First-principles data

the reaction H2O* → OH* + H* on Mo(110) precovered with 2.3 (Cp) per nm², 1.75 nm² cell
functional: optB88-vdW//rev-vdW-DF2
remark: the same calculation in rev-vdW-DF2 missed its lab check on clean surfaces' barriers
activation energy (E_a) relative to the adsorbed reactant state: 0.36 eV
reverse reaction barrier with respect to separately adsorbed products: 1.76 eV

the reaction BHCl2* → BCl2* + H* on Ru(0001)
functional: optB88-vdW//rev-vdW-DF2
remark: the same calculation in rev-vdW-DF2 missed its lab check
activation energy (E_a) relative to the adsorbed reactant state: 0.18 eV
energy of the activated complex relative to the reactant in the gas phase: -1.81 eV